First-principles data

GaInZnO4 [R3m, No. 160], substitutional iron impurity at the zinc site / DD-RSH-CAM (remark: this charge state isn't settled) / distance from the Fe atom to its nearest neighbour, O (charge +3): 1.85 Å / displacement of the Fe atom from the lattice site (charge +3): 0.15 Å / distance from the Fe atom to its nearest neighbour, O (charge +1): 1.91 Å / displacement of the Fe atom from the lattice site (charge +1): 0.05 Å / distance from the Fe atom to its nearest neighbour, O (charge 0): 2.01 Å / displacement of the Fe atom from the lattice site (charge 0): 0.09 Å
O* on Ru(0001) with 5.9 pre-adsorbed O* per nm², cell cross-section 1.02 nm^2 / rev-vdW-DF2 / shortest bond from adsorbate O to surface Ru: 1.97 Å
In2O3 with an amorphous structure, O atom (bonded to 3 In; to 4 In without the defect; 3.44 Å from the defect) at an O vacancy holding one H (charge +1; as H on metal; the missing O was bonded to 4 In; nearest metals In at 1.8 Å, In at 2.6 Å, In at 2.6 Å, In at 3.6 Å and In at 3.6 Å) / r2SCAN meta-GGA (remark: not checked against measurements; a learned potential made the glass; includes a lasting rearrangement of the glass; without the cell's charged background, about 0.2 eV higher per unit of positive charge; with the core hole its sign may differ) / initial-state O 1s binding-energy shift (relative to its element's mean in the defect-free film): -0.63 eV / initial-state O 1s binding-energy shift (relative to the same atom without the defect): -0.77 eV
Ir(CF3C(O)CC(CF3)O) adsorbed on Ir(211) / r2SCAN+rVV10//rev-vdW-DF2 (remark: the same calculation in rev-vdW-DF2 missed its lab check) / formation energy (against Ir(s), H2O(g), CH4(g), HF(g) and H2(g)): 9.19 eV
a-SiO2 with a surface OH coverage of 4.1 per nm², reaction [C6H4N3]* + MoCl5 → Cl* + [C6H4N3]MoCl4 at a full inhibitor layer of benzotriazole (bound by benzotriazole + OH* → C6H4N3* + H2O; 2.1 per nm²), less one molecule per cell,, 10 Pa gas pressure, 1.45 nm² cell / transition-state theory on rev-vdW-DF2//r2SCAN+rVV10 (remark: not checked against measurements; from a constrained structure, not a true saddle; one patch of a glass that a learned potential made; the reference layer relaxed to a lower form; the slab has a lower form; with estimated vibrations) / log10 of the rate constant of the reaction from the adsorbed state in s⁻¹ (400 °C): -0.4
monoclinic ZrO2 of space group P21/c with a cation-site Ce fraction of 12.5%, dopants filling adjacent cation planes in sequence normal to the polar phase's b axis, fully relaxed Zr28Ce4O64 supercell / HSE06 on r2SCAN+rVV10 geometries (remark: not checked against measurements) / energy relative to the polar Pca21 phase: -32.2 meV per formula unit
Ru cluster with 5 atoms on Ti(0001), minimum-energy configuration found, non-reacted with the surface / DFT (PBEsol) (remark: the same calculation in r2SCAN+rVV10 missed its lab check; a larger cell may hold a lower, longer shape; the program warned about an electronic state; the slab's magnetism may be an artefact) / energy per atom relative to the bulk metal: -0.12 eV / binding energy per atom against free atoms (positive if bound): 7.89 eV / energy to split into adsorbed clusters of 3 and 2 atoms: 0.01 eV
reaction TiCl* + H* → Ti* + HCl* on Si-terminated TiSi(210) (axes b < c < a) / RPBE//rev-vdW-DF2 (remark: no saddle was found on the path) / energy of the proposed path's top above the separately adsorbed reactants: 2.20 eV
Ge(001)-2x1:Cl, reaction P(SiH3)3(g) + Cl* → P(SiH3)2* + SiH3Cl(g) (exchange with a surface group; the two bonds swap partners) at a surface Ge atom, periodic surface cell, 2.56 nm² / ωB97M-V//r2SCAN+rVV10 (remark: not checked against measurements) / activation barrier (from the adsorbed state): 0.61 eV / transition-state energy (relative to the separated reactants): 0.10 eV / reverse barrier (from the adsorbed products): 0.94 eV / overall barrier (largest rise from any state to a later one, desorption included): 0.61 eV
Nb [Im-3m, No. 229], ruthenium diffusion via vacancies, replacing niobium, with a niobium-site vacancy as its partner / RPBE on r2SCAN geometries (remark: not checked against measurements) / migration barrier (in all three dimensions): 1.59 eV / top of the highest hop in which the guest moves (above the lowest guest-vacancy pair): 1.59 eV / solute-vacancy binding energy (positive if they attract): 0.21 eV
surface dissociation step C2H5* + * → C2H4* + H* on Al/Co-terminated CoAl(110) / r2SCAN+rVV10//rev-vdW-DF2 (remark: not checked against measurements; the slab's lower magnetic state isn't used) / reaction energy (each species adsorbed separately): -0.82 eV
amorphous HfO2 with 6.7 OH per nm², reaction O-[C4H12NSi]* + Hf(OtBu)4 → O-Hf(OtBu)3* + [C4H12NSi]OtBu (Hf(OtBu)4 = tetrakis(tert-butoxo)hafnium) at a full inhibitor layer of bis(dimethylamino)dimethylsilane (bound by SiMe2(NMe2)2 + H* → SiC4H12N* + C2H7N; 1.7 per nm²), 1.19 nm² cell / rev-vdW-DF2//r2SCAN+rVV10 (remark: not checked against measurements; one patch of a glass that a learned potential made; the separated products may be too high) / reaction energy (from the separated reactants to the separated products): -0.30 eV
NiCp adsorbed on Al/Ni-terminated NiAl(110) precovered with 2.1 I per nm², 0.94 nm² cell / rev-vdW-DF2 (remark: this method missed its lab check on clean surfaces) / formation energy (against Ni(s), CH4(g) and H2(g)): 4.85 eV / change in adsorption energy from the clean surface (positive if weaker): -0.11 eV
polar orthorhombic (Pca21) Hf0.5Zr0.5O2 with Be on 6.25% of the cation sites and compensating vacancies on 3.12% of the O sites, at zero stress, single quasirandom Hf15Zr15Be2O62 supercell without domain walls, tensor axes: 1 long axis, 3 along P (P = 0 in fluorite) / HSE06 hybrid DFT (remark: not checked against measurements) / piezoelectric constant d33: -0.2 pm/V / piezoelectric constant d31: -3.0 pm/V / piezoelectric constant d32: -1.5 pm/V / piezoelectric constant d15: -1.2 pm/V / piezoelectric constant d24: 8.7 pm/V / piezoelectric constant d33,f of a clamped film (along c): -1.45 pm/V
Ca adatom on a free-standing 1H-WS2 monolayer containing a single top-layer S vacancy / rev-vdW-DF2 on r2SCAN+rVV10 geometries (remark: the same calculation in r2SCAN+rVV10 missed its lab check) / binding energy (at its deepest site, against the free atom, positive if bound): 3.07 eV / energy relative to the free atom (at the transition state for passing through): 5.32 eV / energy relative to an adatom on the pristine sheet (at its deepest site): -2.21 eV / energy relative to an adatom on the pristine sheet (at the transition state for passing through): 6.18 eV
gas-phase reaction InCl2(NHiPr) → InHCl2 + HN=CMe2 / transition-state theory on r2SCAN-D4//PBE0-D3(BJ) (remark: not checked against measurements) / log10 of the high-pressure rate constant in s⁻¹ (200 °C): -0.8 / log10 of the high-pressure rate constant in s⁻¹ (300 °C): 1.7 / log10 of the high-pressure rate constant in s⁻¹ (400 °C): 3.4
Al(CH3CH(CH2)CH3)2Cp adsorbed on Al-terminated γ-TiAl(110) / RPBE//rev-vdW-DF2 (remark: the same calculation in rev-vdW-DF2 missed its lab check; some starts fell apart, so it may be short-lived) / formation energy (against Al(CH3CH(CH2)CH3)2Cp(g)): 0.84 eV / formation energy (against Al(s), CH4(g) and H2(g)): 13.70 eV
Be + B system (two neutral atoms in free space), lowest-energy electronic solution found, head-on encounter, energy as ECM / scalar-relativistic r2SCAN (remark: not checked against measurements) / distance of closest approach (at 1 eV): 1.305 Å / distance of closest approach (at 3 eV): 1.206 Å / distance of closest approach (at 10 eV): 1.008 Å / distance of closest approach (at 30 eV): 0.715 Å / distance of closest approach (at 100 eV): 0.4464 Å / distance of closest approach (at 300 eV): 0.2814 Å
gas-phase dissociative electron attachment e⁻ + BaMe2 → BaMe⁻ + CH3 / B2GP-PLYP-D3(BJ)//ωB97X-D3(BJ) (remark: not checked against measurements) / thermochemical threshold energy at 0 K: 1.17 eV
clean tungsten (110) surface, reaction Mo(cht)(CO)3 → Mo(cht)(CO)3* (between the inhibitors; Mo(cht)(CO)3 = tricarbonyl(cycloheptatriene)molybdenum) at a full inhibitor layer of bis(dimethylamino)dimethylsilane (bound by SiMe2(NMe2)2 → SiC4H12N* + C2H6N*; 1.3 per nm²), 10 Pa gas pressure, 1.48 nm² cell / transition-state theory on optB88-vdW//r2SCAN+rVV10 (remark: not checked against measurements; from a constrained structure, not a true saddle; the inhibitors move aside, over an unknown barrier; the top may be a constrained point on the way into the layer; with estimated vibrations) / log10 of the rate constant of the reaction from the adsorbed state in s⁻¹ (250 °C): -9.0
aqueous-phase acidic hydrolysis of the silicon–nitrogen bond by H3O⁺ in silicon nitride modeled as the SiF3-N(SiH3)2 cluster, associative alternative to the lowest reaction path identified, at 1 M etchant with 3 more explicit waters / ωB97M-V/SMD//B3LYP-D4 (remark: this method missed its lab check; ωB97M-V's Si-N barriers are far below those from measured etch rates) / Gibbs energy barrier at 25 °C (largest rise from the reactants or any minimum reached first): 72.3 kJ/mol
amorphous In-Ga-Zn oxide (In:Ga:Zn = 4:1:1), O atom (neighbours In at 2.07 Å (which has 5 O), In at 2.10 Å (5 O), In at 2.12 Å (4 O), In at 2.53 Å (6 O); 2.79 Å from the defect) at an O vacancy holding two H (charge 0; as two H on metals; the missing O was bonded to 4 In; nearest metals In at 2.2 Å, In at 2.2 Å, In at 2.2 Å, In at 2.3 Å and In at 3.7 Å) / r2SCAN ΔSCF (remark: not checked against measurements; a learned potential made the glass; includes a lasting rearrangement of the glass) / core-level O 1s binding-energy shift (relative to its element's mean in the defect-free film): -0.02 eV
unimolecular gas-phase decomposition of SiCl(OH)2 to SiCl(OH) + OH / B2GP-PLYP-D3(BJ)//ωB97X-D3(BJ) (remark: not checked against measurements) / bond dissociation energy at 0 K: 3.45 eV
a 3-layer stack of MoSi2N4 in AbBcBbA BaAcAaB AbBcBbA stacking, sites lettered from the bottom, anions in capitals / r2SCAN+rVV10 / lattice constant (fixed at the lone layer's): 2.891 Å